First-principles data

Within rev-vdW-DF2, C migration in bulk Mo (remark: the same calculation in r2SCAN missed its lab check) is found to have a diffusion activation energy Q, including any defect formation of 1.26 eV.